CuFe5Se6 [P-3m1] by GGA-PBE (remark: doubtful: it includes the strain energy of another functional's geometry) -> formation enthalpy 0.09 eV atom⁻¹
Pb2BiTaO6 [Amm2] by GGA-PBE -> formation enthalpy -1.71 eV atom⁻¹
CrWN2 [P-62m] by MACE-MPA-0 (machine-learned potential) -> formation enthalpy -0.38 eV atom⁻¹
ordered CdS0.75Se0.25 [R-3m] by GGA-PBEsol -> formation enthalpy -0.51 eV atom⁻¹